According to SevenNet-l3i5 (machine-learned potential), the (001) surface plane of LiAgF4 (P21/c, No. 14) (4.0-Å-thick slab) has a surface energy of 0.16 J/m².

At the vdW-DF-cx level, the (11-20) surface plane of ScInO3 (R3c, No. 161) (5.4-Å-thick slab) (remark: doubtful: it includes the strain energy of another functional's geometry) shows a surface energy of 1.45 J/m².